DFT results

Pd3CuSn2 (space group P4/mmm); HSE06; lowest optical phonon at the zone centre (negative if imaginary): 48.49 cm⁻¹
Cu2MnSe4Si (space group I-42m, #121), -0.8% equibiaxial strain in (001); HSE06; lowest optical phonon at the zone centre (negative if imaginary): 56.89 cm⁻¹
Co3CuNbTa (space group R3m, #160); SevenNet-l3i5 (machine-learned potential); lowest optical phonon at the zone centre (negative if imaginary): 49.26 cm⁻¹
BaBrNSr (space group R3m, #160); PET-OMAD-S (machine-learned potential); lowest optical phonon at the zone centre (negative if imaginary): 73.78 cm⁻¹; mean lattice thermal conductivity at 300 K: 2.283 W/(m K); lattice thermal conductivity across the c axis at 300 K: 2.629 W/(m K); lattice thermal conductivity along the c axis at 300 K: 1.589 W/(m K); mean lattice thermal conductivity at 300 K with a single isotope of each element: 2.295 W/(m K)
GaInLu (space group P-6m2, #187); HSE06; lowest optical phonon at the zone centre (negative if imaginary): 41.15 cm⁻¹
MgTe (space group R3m, #160), -1% equibiaxial strain in (0001); PBEsol; lowest optical phonon at the zone centre (negative if imaginary): 32.08 cm⁻¹; mean lattice thermal conductivity at 300 K: 7.071 W/(m K); lattice thermal conductivity across the c axis at 300 K: 6.971 W/(m K); lattice thermal conductivity along the c axis at 300 K: 7.271 W/(m K); mean lattice thermal conductivity at 300 K with a single isotope of each element: 7.258 W/(m K)
AgHf2LiPd2 (space group Amm2, #38); HSE06; lowest optical phonon at the zone centre (negative if imaginary): 33.78 cm⁻¹
Nb2CSi (space group Imm2); PET-MAD-S 1.6 (machine-learned potential); lowest optical phonon at the zone centre (negative if imaginary): 163.8 cm⁻¹
NaCoF6 (space group R-3), on the lattice of NaIrF6; PBEsol (remark: doubtful: it relaxed to a cell whose proportions differ from the given one's by over 8%); lowest optical phonon at the zone centre (negative if imaginary): 35.82 cm⁻¹
BaLaSi2Zn2 (space group P-3m1, #164), -2% equibiaxial strain in (0001); SevenNet-l3i5 (machine-learned potential); lowest optical phonon at the zone centre (negative if imaginary): 56.99 cm⁻¹
ZrAgInSn (space group Pmmm); PET-OMAD-S (machine-learned potential); lowest optical phonon at the zone centre (negative if imaginary): 84.06 cm⁻¹
MoSi3W2Zr3 (space group Amm2, #38); PBEsol; lowest optical phonon at the zone centre (negative if imaginary): 107.3 cm⁻¹
AlMgRh2 (space group P4/mmm, #123); BEEF-vdW; lowest optical phonon at the zone centre (negative if imaginary): 128.0 cm⁻¹
CdGa2S4 (space group P-42m); PET-OMat-S (machine-learned potential); lowest optical phonon at the zone centre (negative if imaginary): 71.76 cm⁻¹
HfMnO3 (space group R-3, #148); MACE-MPA-0 (machine-learned potential); lowest optical phonon at the zone centre (negative if imaginary): 109.8 cm⁻¹
La2LiSi2Zn (space group P-6m2, #187); PBEsol; lowest optical phonon at the zone centre (negative if imaginary): 86.58 cm⁻¹; resistivity from phonons at 300 K (in the basal plane): 76.37 μΩ cm; resistivity from phonons at 300 K (along c): 94.81 μΩ cm; electron-phonon coupling constant λ: 0.501; electrons' mean free path at 300 K: 3.135 nm
Ge2Ir (space group Fm-3m, #225); HISS+SOC; lowest optical phonon at the zone centre (negative if imaginary): 176.2 cm⁻¹
NiRh5 (space group P4/mmm, #123), at 4 gigapascals; r2SCAN; lowest optical phonon at the zone centre (negative if imaginary): 101.3 cm⁻¹
La2Rh (space group P-3m1); rev-vdW-DF2; lowest optical phonon at the zone centre (negative if imaginary): 68.26 cm⁻¹
HgMn3Se3Te (space group P3m1, #156); r2SCAN (remark: not the ground state); lowest optical phonon at the zone centre (negative if imaginary): 21.69 cm⁻¹
GeNiPd (space group P4/nmm, #129), +1.5% uniaxial deformation along [110]; PET-OMat-S (machine-learned potential); lowest optical phonon at the zone centre (negative if imaginary): 89.66 cm⁻¹
L10 PtV, +2% uniaxial deformation along [001]; optB88-vdW; lowest optical phonon at the zone centre (negative if imaginary): 153.6 cm⁻¹
Ga3MgZn2 (space group Cmmm, #65); PET-OMat-S (machine-learned potential); lowest optical phonon at the zone centre (negative if imaginary): 69.81 cm⁻¹
Hf3Pb4Y4Zr (space group C2/m, #12); PET-OMat-S (machine-learned potential); lowest optical phonon at the zone centre (negative if imaginary): 41.03 cm⁻¹
BaAg2Sn2 (space group I4/mmm), +1.5% biaxial strain in the (100) plane; HISS; lowest optical phonon at the zone centre (negative if imaginary): 26.18 cm⁻¹
Sr4NiPtCu2P4 (space group Imm2), -1% biaxial strain in the (001) plane; PBEsol; lowest optical phonon at the zone centre (negative if imaginary): 81.12 cm⁻¹
CrB-type SiY; LDA; lowest optical phonon at the zone centre (negative if imaginary): 153.2 cm⁻¹
Ba2F6Zn (space group P-3m1, #164), +1.5% uniaxial deformation along [0001]; PBEsol; lowest optical phonon at the zone centre (negative if imaginary): -60.50 cm⁻¹; mean electronic relative permittivity: 2.767; long-wavelength refractive index (mean over directions): 1.663; birefringence (extraordinary less ordinary index): -0.003
CsMg4P3 (space group P4/mmm, #123); PBEsol; lowest optical phonon at the zone centre (negative if imaginary): 41.59 cm⁻¹; mean electronic relative permittivity: 6.843; long-wavelength refractive index (mean over directions): 2.616
Ca2ZrSnN4 (space group P2/m), at 4 GPa; HSE12s; lowest optical phonon at the zone centre (negative if imaginary): 120.5 cm⁻¹
CdHg2MgS4 (space group Cm, #8); r2SCAN; lowest optical phonon at the zone centre (negative if imaginary): 23.40 cm⁻¹
Rh4V (space group I4/m, #87); r2SCAN; lowest optical phonon at the zone centre (negative if imaginary): 146.2 cm⁻¹